Calculated properties

1. Ti₃Pd₄In₂(101̄0) surface in P3̄m1, no. 164, film thickness 3.8 Å: PBEsol surface energy per unit area 1.7 J/m^2
2. PtPd6Ag2 in C2/m, (100) surface, 4.1 Å film: TM calculated energy band gap 0.0 eV